low-density a-InGaZnO4 model with ρ = 5.53 g·cm⁻³, O atom (bonded to 2 In, 1 Ga and 1 Zn; 3.53 Å from the defect) at an O vacancy holding one H (charge -1; as H on metal; the missing O was bonded to 2 In and 1 Ga; nearest metals In at 1.4 Å, In at 2.1 Å, Ga at 2.7 Å, Ga at 3.2 Å and Zn at 3.2 Å) by DFT (r2SCAN) (remark: not checked against measurements; a learned potential made the glass; it may ionize in a larger cell; metals trap two of the electrons, and in HSE06 such forms are almost never as stable as charge +1; without the cell's charged background, about 0.2 eV higher per unit of positive charge; with the core hole its sign may differ) → initial-state O 1s binding-energy shift (relative to its element's mean in the defect-free film) 0.30 eV, initial-state O 1s binding-energy shift (relative to the same atom without the defect) -0.20 eV
low quartz (silica), fluorine–vacancy defect pair (F_O–V_O), q = -1 by DFT (r2SCAN) → Bader charge of Si (one atom 2.9 Å from the defect's centre) 2.47 e, Bader charge of O (one atom 3.0 Å from the defect's centre) -1.61 e, Bader charge of O (one atom 3.1 Å from the defect's centre) -1.62 e, Bader charge of O (one atom 3.3 Å from the defect's centre) -1.62 e, Bader charge of Si (one atom 3.8 Å from the defect's centre, the lower in value of 2 sorts there) 2.40 e, Bader charge of Si (one atom 3.8 Å from the defect's centre, the higher in value of 2 sorts there) 3.22 e